1. clean (111) surface of palladium, recoil ejection of Pd from the surface, outward impulse perpendicular to the surface on the uppermost Pd atom with 9 Pd–Pd bonds to the slab, recoil energy 5.729 eV, 0 K cell of area 0.79 nm², single simulation: r²SCAN molecular dynamics normal component of the Pd kinetic energy after 159.88 fs 0.84 eV, normal component of the Pd kinetic energy after 207.88 fs 0.58 eV